With HSE06 ΔSCF on r2SCAN+rVV10 geometries, we obtain for a C atom (in C8H21HfN2O2; bonded to 3 H and N; one of 2 alike) of the adsorbed product of the step O-Hf(NEtMe)3* + glycol → O-Hf(NEtMe)2(OCH2CH2OH)* + HNEtMe (earlier: Hf(NEtMe)4 binds at O-H and loses NEtMe as HNEtMe) on α-cristobalite SiO2(101) with 4.9 single silanols per nm² (coverage 0.61 per nm²) (remark: its lab check passed, but had no case like this; the product may have lower forms) a core-level C 1s binding energy (from the vacuum level of the adsorbate-free surface, calibrated to one measured line) of 290.93 eV.